HSE06 predicts that Cs2PdH4 (P42/mnm) has an electronic part of the relative permittivity (εel) of 2.78, a refraction index of 1.67, a birefringence of 0.015, a below-gap reflectance of 0.063 and a clamped-ion polarisability of 14.7 Å³ per formula unit.

HSE06 predicts that tetragonal Ba3BN3 (P4/mmm) has an electronic part of the relative permittivity (εel) of 5.13, a refraction index of 2.26, a birefringence of 0.440, a below-gap reflectance of 0.150 and a clamped-ion polarisability of 20.4 Å³ per formula unit.

HSE06 gives tetragonal K4UO2(PO4)2 (P42/nmc) an electronic part of the relative permittivity (εel) of 2.51, a refraction index of 1.59, a birefringence of 0.025, a below-gap reflectance of 0.051 and a clamped-ion polarisability of 22.6 Å³ per formula unit.

r2SCAN and r2SCAN+rVV10 gives monoclinic K2MoO2S2 (C2/c) an electronic part of the relative permittivity (εel) of 3.50, an ε_ionic of 2.71, a refraction index of 1.87, a birefringence of 0.332, a below-gap reflectance of 0.092 and a clamped-ion polarisability of 17.0 Å³ per formula unit.

HSE06 predicts that trigonal Bi2Ge2S5 (P-3m1) has an electronic part of the relative permittivity (εel) of 15.1, a refraction index of 3.89, a birefringence of 0.924, a below-gap reflectance of 0.349 and a clamped-ion polarisability of 41.1 Å³ per formula unit.

r2SCAN gives orthorhombic BeP2O6 (C2221) (remark: has imaginary modes) an electronic part of the relative permittivity (εel) of 2.30, a refraction index of 1.52, a birefringence of 0.017, a below-gap reflectance of 0.042, a clamped-ion polarisability of 8.23 Å³ per formula unit and a highest polar LO phonon frequency of 1419 cm^-1.

HSE06 gives orthorhombic BaTb2O4 (Pnma) an electronic part of the relative permittivity (εel) of 3.87, a refraction index of 1.97, a birefringence of 0.031, a below-gap reflectance of 0.106 and a clamped-ion polarisability of 12.9 Å³ per formula unit.

r2SCAN predicts that Ca3HfSi2O9 (P21/c) has an electronic part of the relative permittivity (εel) of 3.09, an ε_ionic of 7.98, a refraction index of 1.76, a birefringence of 0.021, a below-gap reflectance of 0.075 and a clamped-ion polarisability of 19.0 Å³ per formula unit.

r2SCAN and r2SCAN+rVV10 gives Ca2BiF (P21/c) an electronic part of the relative permittivity (εel) of 7.71, an ε_ionic of 11.1, a refraction index of 2.78, a birefringence of 0.159, a below-gap reflectance of 0.221 and a clamped-ion polarisability of 17.1 Å³ per formula unit.

r2SCAN+U and HSE06 gives Ca2TiVO6 (P21/c) (remark: has imaginary modes) an electronic part of the relative permittivity (εel) of 5.43, a refraction index of 2.33, a birefringence of 0.051, a below-gap reflectance of 0.160, a clamped-ion polarisability of 15.6 Å³ per formula unit and a highest polar LO phonon frequency of 816 cm^-1.

HSE06 gives CsH2F3 (P212121) an electronic part of the relative permittivity (εel) of 1.89, a refraction index of 1.38, a birefringence of 0.001, a below-gap reflectance of 0.025 and a clamped-ion polarisability of 5.21 Å³ per formula unit.

r2SCAN gives orthorhombic FeP4 (C2221) an electronic part of the relative permittivity (εel) of 17.3, an ε_ionic of 5.41, a refraction index of 4.15, a birefringence of 0.208, a below-gap reflectance of 0.374 and a clamped-ion polarisability of 14.2 Å³ per formula unit.

r2SCAN predicts that rhombohedral Zn2In2O5 (R3m) has an electronic part of the relative permittivity (εel) of 4.44, an ε_ionic of 9.55, a refraction index of 2.11, a birefringence of 0.029, a below-gap reflectance of 0.127 and a clamped-ion polarisability of 14.8 Å³ per formula unit. When Zn2In2O5 (phase not stated) is measured, the refractive index is 2.4 (film, approximate value).

r2SCAN gives rhombohedral LaSc(BO3)2 (R-3) an electronic part of the relative permittivity (εel) of 3.46, an ε_ionic of 13.6, a refraction index of 1.86, a birefringence of 0.090, a below-gap reflectance of 0.090 and a clamped-ion polarisability of 12.7 Å³ per formula unit.

r2SCAN predicts that orthorhombic SrNb2O6 (Pbam) has an electronic part of the relative permittivity (εel) of 4.71, an ε_ionic of 44.6, a refraction index of 2.17, a birefringence of 0.294, a below-gap reflectance of 0.136 and a clamped-ion polarisability of 15.9 Å³ per formula unit.

PBEsol+U gives CaCuF4 (I4/mcm) an electronic part of the relative permittivity (εel) of 2.55, an ε_ionic of 4.97, a refraction index of 1.60, a birefringence of 0.040, a below-gap reflectance of 0.053 and a clamped-ion polarisability of 6.04 Å³ per formula unit.

HSE06 gives monoclinic Nb2TeO8 (C2/m) an electronic part of the relative permittivity (εel) of 3.79, a refraction index of 1.95, a birefringence of 0.232, a below-gap reflectance of 0.103 and a clamped-ion polarisability of 17.9 Å³ per formula unit.

HSE06 predicts that orthorhombic SrGa2O4 (Ama2) has an electronic part of the relative permittivity (εel) of 3.00, a refraction index of 1.73, a birefringence of 0.032, a below-gap reflectance of 0.072 and a clamped-ion polarisability of 9.80 Å³ per formula unit.

HSE06 gives monoclinic VSbSe4 (C2/m) an electronic part of the relative permittivity (εel) of 12.5, a refraction index of 3.54, a birefringence of 1.171, a below-gap reflectance of 0.313 and a clamped-ion polarisability of 27.7 Å³ per formula unit.

r2SCAN gives monoclinic PbP7 (P21/c) an electronic part of the relative permittivity (εel) of 11.9, an ε_ionic of 9.26, a refraction index of 3.45, a birefringence of 0.199, a below-gap reflectance of 0.303 and a clamped-ion polarisability of 33.7 Å³ per formula unit.

r2SCAN and r2SCAN+rVV10 predicts that monoclinic AuSbS2 (C2/c) has an electronic part of the relative permittivity (εel) of 7.87, an ε_ionic of 2.78, a refraction index of 2.81, a birefringence of 0.232, a below-gap reflectance of 0.225 and a clamped-ion polarisability of 16.6 Å³ per formula unit.

HSE06 predicts that W11MoO36 (Pmmm) has an electronic part of the relative permittivity (εel) of 6.09, a refraction index of 2.47, a birefringence of 0.135, a below-gap reflectance of 0.179 and a clamped-ion polarisability of 108 Å³ per formula unit.

HSE06 predicts that trigonal TlMnAs3S6 (P31c) has an electronic part of the relative permittivity (εel) of 6.05, a refraction index of 2.46, a birefringence of 0.409, a below-gap reflectance of 0.178 and a clamped-ion polarisability of 40.7 Å³ per formula unit.

HSE06 gives orthorhombic SiAs2 an electronic part of the relative permittivity (εel) of 9.96, a refraction index of 3.16, a birefringence of 0.471, a below-gap reflectance of 0.269 and a clamped-ion polarisability of 12.5 Å³ per formula unit.

r2SCAN+U+rVV10 and HSE06 predicts that VBr2 (P-3m1) has an electronic part of the relative permittivity (εel) of 3.79, an ε_ionic of 0.94, a refraction index of 1.95, a birefringence of 0.192, a below-gap reflectance of 0.103 and a clamped-ion polarisability of 8.83 Å³ per formula unit.

r2SCAN+U and HSE06 predicts that tetragonal BaLaCrO4 (I4mm) has an electronic part of the relative permittivity (εel) of 4.54, an ε_ionic of 19.5, a refraction index of 2.13, a birefringence of 0.053, a below-gap reflectance of 0.130 and a clamped-ion polarisability of 12.8 Å³ per formula unit.

HSE06 predicts that tetragonal SrAg2P4O12 (P4/nbm) has an electronic part of the relative permittivity (εel) of 2.71, a refraction index of 1.65, a birefringence of 0.001, a below-gap reflectance of 0.060 and a clamped-ion polarisability of 21.9 Å³ per formula unit.

r2SCAN and HSE06 predicts that triclinic YbMoO4Cl (P-1) has an electronic part of the relative permittivity (εel) of 3.44, an ε_ionic of 5.41, a refraction index of 1.85, a birefringence of 0.071, a below-gap reflectance of 0.089 and a clamped-ion polarisability of 12.7 Å³ per formula unit.

r2SCAN gives tetragonal MgGaAlO4 (P4122) an electronic part of the relative permittivity (εel) of 3.17, an ε_ionic of 5.61, a refraction index of 1.78, a birefringence of 0.000, a below-gap reflectance of 0.079 and a clamped-ion polarisability of 6.95 Å³ per formula unit.

r2SCAN and r2SCAN+rVV10 gives Rb3Cd2Cl7 (I4/mmm) an electronic part of the relative permittivity (εel) of 2.82, an ε_ionic of 6.67, a refraction index of 1.68, a birefringence of 0.017, a below-gap reflectance of 0.064 and a clamped-ion polarisability of 31.8 Å³ per formula unit.

r2SCAN+U+rVV10 and HSE06 gives TlFeBr3 (Pnma) an electronic part of the relative permittivity (εel) of 4.57, an ε_ionic of 7.95, a refraction index of 2.14, a birefringence of 0.015, a below-gap reflectance of 0.132 and a clamped-ion polarisability of 17.9 Å³ per formula unit.

r2SCAN predicts that Zn2OSe (I-42d) has an electronic part of the relative permittivity (εel) of 6.06, an ε_ionic of 5.07, a refraction index of 2.46, a birefringence of 0.049, a below-gap reflectance of 0.178 and a clamped-ion polarisability of 9.84 Å³ per formula unit.